Fe(OH)Cl in Cmc21 by r²SCAN+U+rVV10 -> volume 12.9 Å³/atom
Sc2TaGa2 in I41/amd by GGA-PBE -> volume 19.8 Å³/atom